Calculations on cubic Laves phase LaAl2(111) with r2SCAN+rVV10 yield an E_vac − EF of 2.8 eV.